Simulation summary

Q: What does harmonic transition-state theory on RPBE//rev-vdW-DF2 give for the dissociation of adsorbed AlH(CH3)2 into adsorbed Al(CH3)2 and H on Al/Rh-terminated RhAl(110) at a preadsorbed Rh coverage of 15.8 nm⁻² (slab cell with a surface area of 1.01 nm²) (remark: a bond is so stretched that an adsorbate may be little more than its pieces; a pose with a barely broken bond is lower; an adsorbed state may be short-lived; it may split as it lands)?
A: The log10 k_fwd (s⁻¹) at 200 °C is 11.7, the log10 k_fwd (s⁻¹) at 300 °C is 12.0 and the log10 k_fwd (s⁻¹) at 400 °C is 12.2.

Q: What does r2SCAN+rVV10 give for scandium-doped ZrO2 in the polar Pca2_1 phase, Sc on 12.5% of cation sites with compensating V_O on 3.12% of O sites (in-plane cell vectors of the polar phase's (001) plane scaled by -2% biaxial strain, own orientation of lowest energy, one special quasi-random Zr28Sc4O62 cell)?
A: The average volume per cation is 33.53 Å³ and the mean in-plane stress (tensile positive) is -2.9 GPa.

Q: What does r2SCAN+rVV10 give for a (001)-oriented ferroelectric PbTiO3 film (P4mm) sandwiched between short-circuited nickel-terminated NiAl(001) electrodes (16 cation planes thick, ending in TiO2 below and PbO above, CsCl-type NiAl strained to fit the film, abrupt single-domain model, polarized away from the top interface, planes counted from the interface that the polarization points away from) (remark: not checked against measurements)?
A: The layer-averaged cation Bader charge (cation layer 7) is 1.44 e, the layer-averaged cation Bader charge (cation layer 8) is 2.31 e, the layer-averaged cation Bader charge (cation layer 9) is 1.44 e, the layer-averaged cation Bader charge (cation layer 10) is 2.31 e, the layer-averaged cation Bader charge (cation layer 11) is 1.44 e and the layer-averaged cation Bader charge (cation layer 12) is 2.31 e.

Q: What does DFT-PBEsol give for Ti54W36N10 (amorphous) (melt-quench model) (remark: a learned potential made the glass)?
A: The density (ρ) is 10.2 g cm⁻³.

Task: estimate the RPBE//rev-vdW-DF2 result for CHOH* dissociation to HCO* + H* on the (110) face of Al-terminated D0₂₃ (ZrAl3-type) ZrAl3 (remark: not checked against measurements).
Answer: reaction energy for separately adsorbed reactants and products -0.43 eV

Q: What does RPBE on rev-vdW-DF2 geometries give for one Re atom on free-standing monolayer 1H-TaS2 with O in place of one S of the upper face (remark: the same calculation in r2SCAN+rVV10 missed its lab check)?
A: The −ΔE_ads at the most stable site, relative to the free atom is 5.68 eV, the ΔETS for atom permeation, referenced to the gas-phase atom is -2.14 eV, the energy of the lowest-energy site referenced to the adatom on the pristine sheet is -0.57 eV and the ETS for penetration vs. adatom on the pristine sheet is 2.97 eV.

Q: What does RPBE on rescaled r2SCAN geometries give for off-center C_Ni paired with off-center N_Ni in orthorhombic nickel monosilicide (NiSi) in Pnma (MnP type, 96-site supercell, r = 2.58 Å (lattice-site distance 2.65 Å), no common host neighbours, C has 3 Si and 1 Ni nearest neighbours, N has 3 Si) (remark: not checked against measurements; may include binding to the vacancies beside the guests; the interaction reaches far, so further shells and periodic images may matter)?
A: The binding energy Eb (positive values indicate an attractive interaction) is 1.094 eV.

Task: estimate the HSE06 on r2SCAN geometries result for substitutional Cr on the Ga site at the Ga core of the undissociated 60° dislocation in cubic gallium arsenide (GaAs) in F-43m (Burgers vector 1/2⟨110⟩, line along ⟨110⟩, glide plane (111), core structure: glide set, with a 5/7 ring and a single period, one defect per 16.0 Å of line) (remark: not checked against measurements; includes the potential of a charged line, which depends on the cell).
Answer: ε(0/-1) − E_VBM,bulk at the core 0.41 eV